Calculated properties

r2SCAN+SOC gives rhombohedral SrMgNiGa (R3m) a density of states within about 0.2 eV of the Fermi energy of 0.511 states/eV per atom and a ⟨vF⟩ of 5.312 10⁵ m/s.
r2SCAN+rVV10 predicts that tetragonal Ti₅MoCo₄ (P4/mmm) has a density of states within about 0.2 eV of the Fermi energy of 0.973 states/eV per atom.
vdW-DF3-opt1 predicts that tetragonal Ta₄W (I4/m) has a density of states within about 0.2 eV of the Fermi energy of 1.086 states/eV per atom.
HSE predicts that cubic ordered TiGa₀.₅Al₀.₅ (Fm3̄m) (on the lattice of Sc2GaAl) has a density of states within about 0.2 eV of the Fermi energy of 0.695 states/eV per atom, a spin polarization around the Fermi energy of 53.53 % and a maximum spin magnetic moment on a single atom of 0.869 μ_B.
r²SCAN predicts that Ta3W3N4 (P4mm) has a density of states within about 0.2 eV of the Fermi energy of 0.268 states/eV per atom.
PBEsol+SOC predicts that D019 WCo₃ (P6₃/mmc) (-2% biaxial strain in the (0001) plane) has a density of states within about 0.2 eV of the Fermi energy of 0.849 states/eV per atom, a maximum spin magnetic moment on a single atom of 0.291 μ_B and a maximum absolute site-resolved orbital moment m_orb of 0.010 μ_B.
r2SCAN-L predicts that tetragonal BaSrCa₂Pt (P4/mmm) has a density of states within about 0.2 eV of the Fermi energy of 0.735 states/eV per atom.
r2SCAN+D3(BJ) gives L12 Pt3In (Pm-3m) (+0.8% biaxial strain in the (111) plane) a density of states within about 0.2 eV of the Fermi energy of 0.708 states/eV per atom, a ⟨vF⟩ of 4.237 10⁵ m/s, an energy relative to the unstrained structure of 2.217 meV atom⁻¹ and a direction-averaged in-plane stress σip (positive for tension) of 2.713 GPa.